Calculations on Sc2ZnAl3 (R-3m, no. 166) (-0.75% equibiaxial strain in (0001)) with r2SCAN-L yield a density of states within about 0.2 eV of the Fermi level of 0.690 states/eV per atom, an energy relative to the unstrained cell of 1.731 meV/atom and a mean in-plane stress, positive in tension of -1.754 GPa. Calculations on Al2BiSbTe4 (P2/m, no. 10) with AM05 yield a density of states within about 0.2 eV of the Fermi level of 0.483 states/eV per atom.